Simulation summary

CaSc2HfO6 in R-3 | DFT-r2SCAN (remark: without LO-TO splitting) | highest-frequency Γ mode without LO–TO splitting: 643 cm-1